{"formula": "BaMgTe2", "sg": "Pnma", "xc": "HSE06 hybrid DFT", "calculated energy gap [eV]": 2.42}
{"formula": "Ni6Ge2Si", "sg": "P-62m, hexagonal", "xc": "GGA-PBEsol", "unit-cell edge length a [Å]": 6.370, "c-axis length [Å]": 2.898, "density [g cm⁻³]": 8.569, "mean nearest-neighbour distance [Å]": 2.323, "min. Ni–1NN distance [Å]": 2.272, "maximum first-shell Ni–neighbour separation r_max [Å]": 2.898}
{"formula": "FePd (iron palladium)", "sg": "Fddd, orthorhombic", "xc": "DFT-LDA", "average DOS within approximately ±0.4 eV of the Fermi level [states/eV per atom]": 1.104, "spin polarization near the Fermi level [%]": -69.41, "highest spin magnetic moment among all atomic sites [μB]": 2.835, "lab value": "FePd (CuAuI type, P4/mmm): ordered moment = 2.85 μB (for Fe)"}
{"formula": "HfTiAg", "sg": "P4/nmm, tetragonal", "xc": "PBEsol+DMFT", "largest long-lived d-shell local moment in the paramagnetic state [μB]": 0.181, "maximum equal-time d-shell moment [μB]": 1.656, "quasiparticle mass renormalization": 1.132}
{"formula": "Ti3Rh", "sg": "Fm-3m, cubic", "xc": "r2SCAN meta-GGA", "remark": "not the ground state; doubtful: the cells may be in different spin or electronic states, so their differences needn't come from the stated change", "density [g cm⁻³]": 6.499, "mean nearest-neighbour distance [Å]": 2.735, "unit-cell edge length a [Å]": 6.316, "average of the 8 shortest interatomic distances from the Rh site [Å]": 2.735}
{"formula": "Zn2SnGeP4", "sg": "I-4, tetragonal", "xc": "HSE06 hybrid DFT", "calculated E_g (direct) [eV]": 1.994}
{"formula": "PdCoO2 delafossite", "xc": "optB88-vdW", "average DOS within approximately ±0.2 eV of the Fermi level [states/eV per atom]": 0.180, "average v_F [10⁵ m/s]": 4.804}
{"formula": "PdCuIn2", "sg": "Fm-3m, cubic", "xc": "HSE06 hybrid DFT", "elastic stiffness constant C44 [GPa]": 50.87, "Hill-averaged Poisson ratio": 0.383}
{"formula": "Rb2NaInI4", "sg": "P2/m, monoclinic", "xc": "HSE06 hybrid DFT", "volume per atom [Å³/atom]": 45.2}
{"formula": "Y2BiSbS6", "sg": "Pm, monoclinic", "xc": "HSE06 hybrid DFT", "remark": "doubtful: it includes the strain energy of another functional's geometry", "ΔE_mix vs. P21/m YSbS3 and P21/m YBiS3 [meV/atom]": -0.369}
{"formula": "BaAu2SnS2Se2", "sg": "C2, monoclinic", "xc": "GGA-PBEsol", "ΔH_f [eV/atom]": -0.72}
{"formula": "Cd3SeC3", "sg": "P-6m2, hexagonal", "xc": "r2SCAN meta-GGA", "density [g cm⁻³]": 6.454, "mean nearest-neighbour distance [Å]": 2.057, "unit-cell edge length a [Å]": 3.937, "c-axis length [Å]": 8.667, "avg. 1NN shell distance (Cd site) [Å]": 2.633}
{"formula": "SrBaO4", "sg": "C2/m", "xc": "PET-MAD-S 1.6 (machine-learned potential)", "remark": "without LO-TO splitting", "ω_max(Γ) [cm-1]": 891}
{"formula": "Ba2TiSnO6", "sg": "Fm-3m, cubic", "case": "at 3 GPa", "xc": "HSE06 hybrid DFT", "calculated energy gap [eV]": 4.74}
{"formula": "CaFeMnGe2", "sg": "I-4m2, tetragonal", "xc": "GGA-PBEsol", "lowest ω_opt(Γ) (< 0 if imaginary) [cm-1]": 121.0}
{"formula": "KNa2LaI6", "sg": "R3, rhombohedral", "case": "(0001) biaxial strain, ε = +1.5%", "xc": "GGA-PBEsol", "volume per atom [Å³/atom]": 42.6}
{"formula": "K2TiCl6 (potassium hexachlorotitanate)", "sg": "P-3m1, trigonal", "xc": "RS-DDH", "calculated energy gap [eV]": 4.56}
{"formula": "ordered Mg0.75Cd0.25O", "sg": "Imm2, orthorhombic", "xc": "GGA-PBEsol", "bulk modulus [GPa]": 126}
{"formula": "ZrPtZn", "sg": "P-62m, hexagonal", "xc": "r2SCAN meta-GGA", "bulk modulus [GPa]": 160}
{"formula": "Ba2O5I", "sg": "C2, monoclinic", "case": "at the lattice parameters of Sr2O5I", "xc": "r2SCAN+D3(BJ)-ATM", "average DOS within approximately ±0.2 eV of the Fermi level [states/eV per atom]": 0.494}
{"formula": "AlTe (aluminum monotelluride)", "sg": "Fm-3m, cubic", "case": "-0.75% axial strain in the [001] direction", "xc": "MS-PBEl", "average DOS within approximately ±0.2 eV of the Fermi level [states/eV per atom]": 0.427, "average v_F [10⁵ m/s]": 10.21, "energy relative to the unstrained structure [meV/atom]": 0.377, "uniaxial stress (+ tensile, − compressive) [GPa]": -0.752}
{"formula": "Cd2PdPtH8", "sg": "C2/m", "xc": "r2SCAN meta-GGA", "average DOS within approximately ±0.4 eV of the Fermi level [states/eV per atom]": 0.055}
{"formula": "CaMgGa3", "sg": "I-4m2", "xc": "r2SCAN meta-GGA", "density [g cm⁻³]": 4.408, "mean nearest-neighbour distance [Å]": 2.702, "unit-cell edge length a [Å]": 4.255, "c-axis length [Å]": 11.38, "average of the 4 shortest interatomic distances from the Mg site [Å]": 2.672}
{"formula": "SrCu2O2", "sg": "I4_1/amd, tetragonal", "case": "+1% axial strain in the [001] direction", "xc": "GGA-PBEsol", "lowest ω_opt(Γ) (< 0 if imaginary) [cm-1]": 51.38, "orientationally averaged electronic relative permittivity ε_r,∞": 6.261, "static refractive index n(0) averaged over directions": 2.502, "optical anisotropy Δn (n_e − n_o)": -0.102}